{"compound": "single B atom inserted into amorphous Ti60Ni40", "system": "in one cell, at the most stable site, with nearby atoms Ni 1.97, Ni 2.08, Ni 2.13, Ti 2.25, Ti 2.30, Ti 2.31, Ti 2.36, Ti 2.43 Å away", "method": "r²SCAN", "remark": "a learned potential made the glass", "boron vibrational wavenumber in the fixed host (lowest of three modes) [cm-1]": 461, "partial-Hessian vibrational frequency (only the B atom displaced, middle of three modes) [cm-1]": 523, "B vibrational frequency (frozen host, highest of three modes) [cm-1]": 614}
{"compound": "atomic B on the Si-terminated PtSi(011) surface", "system": "axes b < a < c, 1.3 B atoms/nm², most stable site", "method": "rev-vdW-DF2", "remark": "metastable, as a structure with a displaced host atom lies lower", "ν_min(B) (lowest of 3 modes, fixed host) [cm-1]": 220, "intermediate frequency among the three frozen-host vibrational modes of the boron atom [cm-1]": 421, "B vibrational frequency (highest of three modes, frozen lattice) [cm-1]": 796}